Q: What does PBEsol give for cubic Zn2AuTi(110) in F-43m, cubic (6.6 Å thick layer)?
A: The density of states N(E) averaged over approximately EF ± 0.2 eV is 0.756 states/eV per atom.

Task: estimate the HSE06 result for the (100) surface of Zr2Ag3 in P4/nmm (7.0 Å film).
Answer: density of states N(E) averaged over approximately EF ± 0.2 eV 0.633 states/eV per atom

Task: estimate the vdW-DF result for tetragonal Ni2PdFe2Mn(110) in P4mm, tetragonal (7.4 Å thick layer).
Answer: density of states N(E) averaged over approximately EF ± 0.2 eV 0.805 states/eV per atom, spin polarisation in the vicinity of the Fermi level -62.04 % and max. atomic spin moment ms 4.071 μB

Task: estimate the rev-vdW-DF2 result for tetragonal NiZrGe in P4/nmm, tetragonal.
Answer: density of states N(E) averaged over approximately EF ± 0.2 eV 0.526 states/eV per atom

Q: What does r²SCAN give for a (0001) thin film of Sn3Ni2 (roughly 12 angstroms thick) (remark: doubtful)?
A: The density of states N(E) averaged over approximately EF ± 0.2 eV is 0.464 states/eV per atom.

Task: estimate the r²SCAN result for tetragonal Sc5Sb4S(110) in I4/mmm, tetragonal (8.6 Å thick layer).
Answer: density of states N(E) averaged over approximately EF ± 0.2 eV 0.306 states/eV per atom

Task: estimate the HSEsol result for tetragonal Cu2Ti3 in I4/mmm, tetragonal.
Answer: density of states N(E) averaged over approximately EF ± 0.2 eV 0.773 states/eV per atom

Task: estimate the PBEsol result for the (110) surface of TiTaCo2 in P4/mmm (8.0 Å film).
Answer: density of states N(E) averaged over approximately EF ± 0.2 eV 0.878 states/eV per atom

Task: estimate the mBEEF result for orthorhombic Au2Sr2Sb in Immm, orthorhombic.
Answer: density of states N(E) averaged over approximately EF ± 0.2 eV 0.413 states/eV per atom

Q: What does r²SCAN give for tetragonal GaAg2CaS4(100) in I-42m, tetragonal (10.2 Å thick layer)?
A: The density of states N(E) averaged over approximately EF ± 0.2 eV is 0.441 states/eV per atom.

Task: estimate the PBEsol result for the (100) surface of VHfTaC3 in I4mm (6.3 Å film).
Answer: density of states N(E) averaged over approximately EF ± 0.2 eV 0.586 states/eV per atom

Task: estimate the r2SCAN+rVV10 result for orthorhombic IrV5 in Cmmm, orthorhombic.
Answer: density of states N(E) averaged over approximately EF ± 0.2 eV 0.724 states/eV per atom

Task: estimate the r2SCAN+D4 result for monoclinic B3NPAs in Cm, monoclinic.
Answer: density of states N(E) averaged over approximately EF ± 0.2 eV 0.074 states/eV per atom

Task: estimate the HSE06 result for monoclinic Pt7Rh3 in C2/m, monoclinic.
Answer: density of states N(E) averaged over approximately EF ± 0.2 eV 1.285 states/eV per atom

Task: estimate the HSE06 result for the (110) surface of Sc2HfIn3 in P4/mmm (6.7 Å film).
Answer: density of states N(E) averaged over approximately EF ± 0.2 eV 0.635 states/eV per atom

Task: estimate the PBEsol result for Y2Fe2CSn2 in C2/m.
Answer: density of states N(E) averaged over approximately EF ± 0.2 eV 0.619 states/eV per atom, VRH shear modulus G 48.38 GPa, VRH Young's modulus 125.8 GPa, Hill-averaged Poisson ratio 0.300, speed of sound (longitudinal, polycrystalline) 4.888 km/s and transverse sound velocity vt of the polycrystalline aggregate 2.613 km/s

Task: estimate the N12 result for the (110) surface of V2MoMn in F-43m (10.4 Å film).
Answer: density of states N(E) averaged over approximately EF ± 0.2 eV 1.063 states/eV per atom

Task: estimate the HISS result for Ti3In in Fm-3m.
Answer: density of states N(E) averaged over approximately EF ± 0.2 eV 0.429 states/eV per atom, spin polarisation in the vicinity of the Fermi level 5.14 % and max. atomic spin moment ms 1.854 μB

Task: estimate the HSE06 result for tetragonal Al3Ti2 in P4/m, tetragonal.
Answer: density of states N(E) averaged over approximately EF ± 0.2 eV 0.460 states/eV per atom

Q: What does PBEsol give for a (100) thin film of ZnAu2Ca2 (approximately 11 Å thick, indexed in the ordered unit cell, with Y on the outermost Ca sites) (remark: doubtful)?
A: The density of states N(E) averaged over approximately EF ± 0.2 eV is 0.614 states/eV per atom.

Task: estimate the HSE06 result for In2AlSb3 in Cm.
Answer: density of states N(E) averaged over approximately EF ± 0.2 eV 0.358 states/eV per atom

Task: estimate the HSE06 result for rhombohedral SnCdAsSb in R3m, rhombohedral.
Answer: density of states N(E) averaged over approximately EF ± 0.2 eV 0.015 states/eV per atom

Q: What does LDA give for a sheet of TiCl3 in C2/c (2 layers)?
A: The density of states N(E) averaged over approximately EF ± 0.2 eV is 0.829 states/eV per atom, the spin polarisation in the vicinity of the Fermi level is 99.64 % and the max. atomic spin moment ms is 0.877 μB.

Q: What does PBEsol give for a (010) thin film of Ni2Pt (roughly 11 angstroms thick)?
A: The density of states N(E) averaged over approximately EF ± 0.2 eV is 1.493 states/eV per atom, the spin polarisation in the vicinity of the Fermi level is -63.67 % and the max. atomic spin moment ms is 0.795 μB.

Task: estimate the GAM result for tetragonal Rh4IrNb5(110) in P4/mmm, tetragonal (6.0 Å thick layer).
Answer: density of states N(E) averaged over approximately EF ± 0.2 eV 1.076 states/eV per atom

Task: estimate the HISS result for tetragonal Pt2Ir2La2P3 in I-4m2, tetragonal.
Answer: density of states N(E) averaged over approximately EF ± 0.2 eV 0.238 states/eV per atom

Task: estimate the r²SCAN result for rhombohedral Al3Ag4(11-20) in R-3m, rhombohedral (4.3 Å thick layer).
Answer: density of states N(E) averaged over approximately EF ± 0.2 eV 0.398 states/eV per atom

Task: estimate the PBEsol result for the (100) surface of AgCu2Al2 in P4/mbm (3.6 Å film).
Answer: density of states N(E) averaged over approximately EF ± 0.2 eV 0.333 states/eV per atom

Task: estimate the r²SCAN result for tetragonal AuNiBaP in P4/nmm, tetragonal.
Answer: density of states N(E) averaged over approximately EF ± 0.2 eV 0.636 states/eV per atom

Q: What does r²SCAN give for monoclinic Sn6Au2Pd(100) in C2/m, monoclinic (5.0 Å thick layer)?
A: The density of states N(E) averaged over approximately EF ± 0.2 eV is 0.441 states/eV per atom.

Q: What does r²SCAN give for monoclinic AlZnNi4 in C2/m, monoclinic?
A: The density of states N(E) averaged over approximately EF ± 0.2 eV is 0.753 states/eV per atom.

Task: estimate the OFR2 result for tetragonal ZnCa4Ba in P4/mmm, tetragonal.
Answer: density of states N(E) averaged over approximately EF ± 0.2 eV 1.286 states/eV per atom